DFT results

According to PBEsol, VMoN2 (P4/mmm) (at 9 GPa) has an a of 2.950 Å, a cell parameter along the c axis of 4.151 Å, a mass per unit volume of 8.041 g/cm3, a mean nearest-neighbor separation of 2.076 Å, a shortest Mo nearest-neighbour distance of 2.076 Å and a longest Mo–neighbour distance in the first coordination sphere of 2.086 Å.

According to PET-MAD-S 1.6 (machine-learned potential), C3N4Ti7 (R3m) (ε_biax = -1.5% in the (11-20) plane) has a cell volume per atom of 9.6 Å3/atom.

At the PBE0 level, PbF4 (I4/mmm) (on the lattice of SnF4) shows a calculated bandgap of 4.55 eV.

At the LDA level, Mo3S4Se4Ti (Pmm2) (remark: doubtful: the average over energy may be far from the value at the Fermi level itself, and can even change the other way) shows a density of states within about 0.4 eV of the Fermi energy of 0.350 states/eV per atom.